Calculated properties

1. PtSnS2Se2, ultrathin sheet: GGA-PBE (remark: doubtful: the result may have an error that comes from the set-up or the analysis) me* 0.52 m₀
2. TiHfPb2O6 [P4/mmm, no. 123], external pressure of 9 GPa: mBJ (remark: doubtful) me* 0.93 m₀